Calculated properties

1. indium nitride (InN) (space group P6_3/mmc): LAK (remark: doubtful: it includes the strain energy of another functional's geometry) total energy per atom referenced to the wurtzite (B4) structure 410.1 meV per atom
2. rock-salt gallium nitride (space group Fm-3m): r2SCAN+D4 total energy per atom referenced to the wurtzite (B4) structure 453.1 meV per atom
3. aluminum nitride (AlN) (space group Pa-3): WC (remark: doubtful: it includes the strain energy of another functional's geometry) total energy per atom referenced to the wurtzite (B4) structure 406.9 meV per atom
4. rock-salt ZnO (space group Fm-3m): r2SCAN+D3(BJ) (remark: doubtful: it includes the strain energy of another functional's geometry) total energy per atom referenced to the wurtzite (B4) structure 92.57 meV per atom
5. wurtzite cadmium selenide (space group P6_3mc), Cmc21 symmetry before relaxation: DFT (r2SCAN) total energy per atom referenced to the wurtzite (B4) structure 0.00 meV per atom
6. ordered Sn0.5Ge0.5 (space group P6_3/mmc): WC (remark: doubtful: it includes the strain energy of another functional's geometry) total energy per atom referenced to the wurtzite (B4) structure 94.90 meV per atom
7. WC-type niobium nitride: SevenNet-0 (machine-learned potential) total energy per atom referenced to the wurtzite (B4) structure -244.3 meV per atom
8. zinc-blende cadmium sulphide (space group F-43m): AM05 total energy per atom referenced to the wurtzite (B4) structure 1.41 meV per atom
9. zinc-blende magnesium telluride: PET-OMat-S+D3(BJ) (machine-learned potential) total energy per atom referenced to the wurtzite (B4) structure 1.73 meV per atom
10. aluminum phosphide (AlP) (space group P-6m2): RPBE (remark: doubtful: it includes the strain energy of another functional's geometry) total energy per atom referenced to the wurtzite (B4) structure 515.1 meV per atom
11. indium antimonide-I: DFT (LDA) (remark: doubtful: it includes the strain energy of another functional's geometry) total energy per atom referenced to the wurtzite (B4) structure -12.54 meV per atom
12. AgI (space group F-43m), started as I-4m2: PBE+SOC total energy per atom referenced to the wurtzite (B4) structure -0.85 meV per atom
13. delta-tungsten mononitride (space group P-6m2): rSCAN (remark: doubtful: it includes the strain energy of another functional's geometry) total energy per atom referenced to the wurtzite (B4) structure -30.25 meV per atom
14. B3 magnesium oxide: DFT-PBEsol (remark: doubtful: it includes the strain energy of another functional's geometry) total energy per atom referenced to the wurtzite (B4) structure 34.78 meV per atom
15. BP (space group P63/mmc): DFT (LDA) (remark: doubtful: it includes the strain energy of another functional's geometry) total energy per atom referenced to the wurtzite (B4) structure 467.7 meV per atom
16. AlSb (space group Pa-3): DFT-PBE total energy per atom referenced to the wurtzite (B4) structure 112.2 meV per atom
17. 3C-silicon carbide: DFT (r2SCAN) (remark: doubtful: it includes the strain energy of another functional's geometry) total energy per atom referenced to the wurtzite (B4) structure -3.69 meV per atom
18. zinc-blende gallium phosphide (space group F-43m): DFT-PBE (remark: doubtful: it includes the strain energy of another functional's geometry) total energy per atom referenced to the wurtzite (B4) structure -9.91 meV per atom